DFT results

With r²SCAN, we obtain for orthorhombic PbSnS2 in Pmc21, no. 26 a bulk elastic modulus of 29 GPa.
Calculations on rhombohedral NaCrTc2O6 in R3, no. 146 with r2SCAN+U yield a largest atomic magnetic moment of 2.38 Bohr magnetons, a saturation magnetization of 0.00 T and an energy by which FM order is favored over the best competing order of -111.8 meV per magnetic atom.
With r²SCAN, we obtain for trigonal Li3NdAs2 in P-3m1, no. 164 a volumetric mass density of 4.70 g/cm3 and an energy above the convex hull of competing phases of -12 meV atom⁻¹.
With r2SCAN+rVV10, we obtain for orthorhombic RbLiAu2S2 in Cmme, no. 67 an E_f of -0.76 eV per atom.
Calculations on KNa2AuO2 in Pnnm with r2SCAN+rVV10 yield a modulus of elasticity in shear of 22 GPa and an E-modulus of 55 GPa.
Calculations on hexagonal MgMn6In2Ga2Sn2 in P6/mmm, no. 191 (double counting: fixed, kelvin: 600) with PBEsol+DMFT at 600 K with a fixed double counting yield a magnetic-ion share of the DMFT DOS at the gap edge where that share is smaller (0 if gapless or if a wide band sets the gap) of 0.0 %.
With r2SCAN+U, we obtain for tetragonal Ni2CoF6 in P42/mnm, no. 136 a largest altermagnetic splitting between spin-up and spin-down bands of 0.19 eV, an average altermagnetic spin splitting of 0.040 eV and an energy of the lowest non-altermagnetic order relative to the lowest altermagnetic order of 7.4 meV per magnetic atom.
Calculations on SrEu2Cl6 in I4/mmm with r²SCAN (remark: the magnetic order is undecided) yield a largest atomic magnetic moment of 6.91 Bohr magnetons, a saturation magnetization of 0.64 T and an energy by which FM order is favored over the best competing order of 0.0 meV per magnetic atom.
Calculations on hexagonal Y2ScH3Te3 in P-62m, no. 189 (gap: G0W0, wavelength: 480, thickness: 500) with G0W0@r2SCAN yield a calculated Eg (G0W0, target gap for shifting the spectrum) of 2.16 eV.
Experimentally, Sr5I2O12 (phase not stated) has a formation enthalpy of -950.1 kcal/mol (298 K). Calculations on triclinic Sr5I2O12 in P1, no. 1 (no spin) with GGA-PBE yield an E_f of -1.82 eV per atom.
With r²SCAN, we obtain for tetragonal Mn2PbAs2 in I4/mmm, no. 139 a volumetric mass density of 7.18 g/cm3, a cohesive energy Ec of 3.27 eV per atom and an electronic density of states at the Fermi level N(EF) of 0.204 per eV per atom.
With r²SCAN, we obtain for LiCoAs in P4/nmm a volume of 14.3 A^3/atom.
With r²SCAN, we obtain for orthorhombic VMn2Si6 in C222, no. 21 a magnetization M of 0.00 μB per atom.
Calculations on rhombohedral NaPtTe2 in R-3m, no. 166 with r²SCAN yield a magnetization M of 0.00 μB per atom.
Calculations on monoclinic Cs7Fe2Cl11 in C2/m, no. 12 with r2SCAN+U+rVV10 yield a largest atomic magnetic moment of 3.57 Bohr magnetons, a saturation magnetization of 0.00 T and an energy by which FM order is favored over the best competing order of -1.1 meV per magnetic atom.
With r²SCAN, we obtain for tetragonal Mg3Be4Ti2N6 in I4/mmm, no. 139 a volume of 10.1 A^3/atom.